Computed values

hexagonal Ag2Ti (P6/mmm), Ag-site In, 1 of 18 replaced | r2SCAN meta-GGA | energy of substitution: -0.74 eV
MgNi2In, (10-10) film, about 11 Å thick (on the ordered crystal's own axes) | DFT-LDA | electron work function: 4.67 eV
MgZrAl (P-62m), (10-10) surface, 20.4 Å film | r2SCAN meta-GGA | mean nearest-neighbor separation: 2.855 Å | vertical distance between the film's topmost and bottommost nuclei: 18.69 Å | minimum interatomic distance: 2.797 Å
orthorhombic SnPb4Se2Te3(100) slab (Imm2), 8.9 Å thick layer | HSE06 hybrid DFT | ionisation energy: 4.89 eV